Calculated properties

At the DFT (r2SCAN) level, an O vacancy in amorphous In-Ga-Zn oxide (In:Ga:Zn = 3:2:1) (174-atom sample no. 4, Fermi level at the conduction band minimum, against ½O2) (remark: a learned potential made the glass; not checked against measurements) shows a defect formation energy at the lowest-energy site, q = +2 of 1.58 eV and a defect formation energy at the lowest-energy site, q = 0 of 2.75 eV.
At the transition-state theory on HSE06-D3(BJ)//r2SCAN+rVV10 level, bis(ethylcyclopentadienyl)ruthenium adsorbed on a full inhibitor layer of trimethoxy(propyl)silane (bound by Si(nPr)(OMe)3 + H* → SiC5H13O2* + CH4O; 2.0 per nm²), less one molecule per cell, on amorphous TiO2 with 4.1 OH/nm² (simulation cell cross-section 1.46 nm²) (remark: not checked against measurements; one patch of a glass that a learned potential made; with estimated vibrations) shows an Arrhenius activation energy of molecular desorption at 250 °C of 0.98 eV, a decadic logarithm of the molecular desorption rate constant in s⁻¹ at 150 °C of 6.5, a decadic logarithm of the molecular desorption rate constant in s⁻¹ at 250 °C of 8.8 and a decadic logarithm of the molecular desorption rate constant in s⁻¹ at 350 °C of 10.3.